With HISS, we obtain for a (11-20)-oriented trigonal HfV3In2C2 surface (space group P3m1, #156) (4.6 Å film) (remark: doubtful) a work function of 3.83 eV.
Calculations on lutetium substituting for titanium (LuTi) in MoSi2-type Ti2Pd (space group I4/mmm, #139) (1 in 18) with SevenNet-0 (machine-learned potential) yield a substitution energy of 0.48 eV.
With r²SCAN+SOC, we obtain for orthorhombic ScHfZr6 (space group Amm2, #38) a density of states within about 0.4 eV of the Fermi level of 0.872 states/eV per atom.
Calculations on monoclinic In3AlP2As2 (space group C2, #5) with HSE yield a calculated widest gap near the Fermi level of 1.472 eV and a calculated gap between filled and empty levels of 1.472 eV.
With HISS, we obtain for a (0001)-cut slab of Mn3Fe (about 12 Å thick ({0001} on the underlying hexagonal axes), with Ni for the outermost Fe) a calculated band gap of 0.00 eV.
With GGA-PBEsol, we obtain for a (10-11)-oriented rhombohedral Sn4SbP2 surface (space group R-3m, #166) (7.0 Å film) a calculated band gap of 0.00 eV.
Calculations on neutral tin on the calcium site (SnCa) (next to 2 In, 3 Ir and 8 Sn) in monoclinic Ca2Ir2InSn3 (space group Cm, #8) (32-atom cell) with r²SCAN yield a density of states within about 0.4 eV of the Fermi level of 0.355 states/eV per atom.
With r²SCAN, we obtain for cubic Ti4Co16Cu3Ni (space group P-43m, #215) (remark: doubtful) a volume of 11.9 Å³ per atom.
With HSEsol, we obtain for a (001) film of AgNiO2 (about 7 Å thick (on the ordered crystal's own axes), with Cu for the outermost Ag) a largest spin moment on one atom of 1.276 μB.
Calculations on tetragonal Ni2AuZn (space group I-4m2, #119) with GGA-PBEsol yield a density of states within about 0.2 eV of the Fermi level of 1.036 states/eV per atom and a mean Fermi velocity of 2.446 10⁵ m/s.
Calculations on a neutral N interstitial in Ti2AlC (space group R-3m) (28-atom cell, from the pure elements) with LDA (remark: doubtful: it includes the strain energy of another functional's geometry) yield a defect formation energy of -1.93 eV.
With GGA-PBEsol, we obtain for Cr2Rh3Zn (space group P4/mmm) an elastic constant C13 of 204.7 GPa, an elastic constant C33 of 249.3 GPa, an elastic constant C44 of 127.2 GPa, a largest spin moment on one atom of 2.228 μB and a Poisson's ratio (Hill average) of 0.388.
With LDA+SOC, we obtain for a (101)-oriented tetragonal Pu2Pd2In surface (space group P4/mbm, #127) (3.5 Å film) (remark: not the ground state) a net moment of 2.12 μB per atom.
With HSE, we obtain for antimony substituting for magnesium (SbMg) in rhombohedral MgB2GeO6 (space group R-3, #148) (25% Sb) a calculated widest gap near the Fermi level of 4.139 eV and a calculated gap between filled and empty levels of 0.000 eV.
With r²SCAN, we obtain for trigonal KPtO6I (space group P312, #149) a volume of 15.6 Å³ per atom.
With r²SCAN+D3(BJ), we obtain for the neutral arsenic vacancy (VAs) (site 4 of 5) in monoclinic Al7P2As5 (space group Cm, #8) (42-atom cell, from the pure elements) (remark: doubtful: it includes the strain energy of another functional's geometry) a defect formation energy of 4.63 eV.